ScNbPd6 intermetallic (P4/mmm), neutral niobium on the scandium site, 32-atom cell / rMS-RPBEl / density of states within about 0.4 eV of the Fermi level 0.721 states/eV per atom